1. Sc3CoGa5 in P-62m, hexagonal: r²SCAN volume 16.7 Å³ per atom